Crystal; Space group; Theory; Result
RbCd3As3; Pm-3n; r2SCAN+rVV10; "D_calc 5.21 g/cm3; energy above the convex hull of competing phases 154 meV per atom; energy of cohesion 2.19 eV/atom; electronic DOS g(EF) 0.64 per eV per atom"
NaBiF₆; R3̄, no. 148; r²SCAN; "D_calc 4.59 g/cm3; energy above the convex hull of competing phases -92 meV per atom; energy of cohesion 3.42 eV/atom"
PdCl; Cmcm; optB86b-vdW; "D_calc 5.66 g/cm3; energy above the convex hull of competing phases 307 meV per atom; electronic DOS g(EF) 0.70 per eV per atom"
Ta4WOsB4; P4/m; GGA-PBE; "D_calc 15.58 g/cm3; energy above the convex hull of competing phases 24 meV per atom; energy of cohesion 8.08 eV/atom; electronic DOS g(EF) 0.38 per eV per atom"
Li₂WSe₄; I4̄2m, no. 121; r²SCAN; "D_calc 4.30 g/cm3; energy above the convex hull of competing phases 111 meV per atom; energy of cohesion 3.80 eV/atom"
Pa₂Cu₃Al; P6₃/mmc, no. 194; r²SCAN; "D_calc 11.06 g/cm3; energy above the convex hull of competing phases 47 meV per atom; energy of cohesion 4.80 eV/atom; electronic DOS g(EF) 0.67 per eV per atom"
GdRuGa₃; Pm3̄m, no. 221; r²SCAN; "D_calc 8.82 g/cm3; energy above the convex hull of competing phases 18 meV per atom; energy of cohesion 4.37 eV/atom; electronic DOS g(EF) 0.36 per eV per atom"
LaH(CN2); P21/m; r²SCAN; "D_calc 4.55 g/cm3; energy above the convex hull of competing phases -9 meV per atom; energy of cohesion 5.58 eV/atom"